Calculated properties

Crystal	Symmetry	Functional	Calculated VBM–CBM gap [eV]
triclinic C4H9N4Sb	P-1	HSE	3.52
monoclinic Na3LaAc2S6	C2/m	HSE	3.50
hexagonal chlorapatite Ca5(PO4)3Cl	-	r²SCAN	6.18
Mg(O2)F2	C2/m	HSE	4.43